C2/c Bi2Se3O10(100) with a Fm-3m SrF2(111) overlayer | r²SCAN+rVV10 with HSE06 band edges | VBO (SrF2 relative to Bi2Se3O10) -1.14 eV | CBO (SrF2 relative to Bi2Se3O10) 3.24 eV